- hexagonal La2O3 (P-3m1), point defect Br_O, Wyckoff 1a site, coordinated by 6 La and 6 O, mean neighbour distance 2.94 Å: r²SCAN Q_Bader(Br), q = +1 -0.70 e
- cubic In2O3, point defect Br_O: r²SCAN Q_Bader(Br), q = +1 -0.52 e
- 3C-SiC, point defect Br_C: r²SCAN Q_Bader(Br), q = +3 -0.90 e, Q_Bader(Br), q = +2 -0.86 e, Q_Bader(Br), q = +1 -0.84 e
- o-HfO2 (Pca2_1), point defect Br_O, Wyckoff 4a site, coordinated by 3 Hf and 1 O, mean neighbour distance 2.21 Å: r²SCAN (remark: this charge state isn't settled) Q_Bader(Br), q = -1 -0.61 e, Q_Bader(Br), q = -2 -0.63 e, Q_Bader(Br), q = -3 -0.62 e, Q_Bader(Br), q = -4 -0.65 e, Q_Bader(Br), q = -5 -0.68 e
- β-Ga2O3 (C2/m), point defect Br_O, 4i site, CN = 3 (Ga), mean d = 1.91 Å: r²SCAN Q_Bader(Br), q = +2 -0.29 e, Q_Bader(Br), q = +1 -0.54 e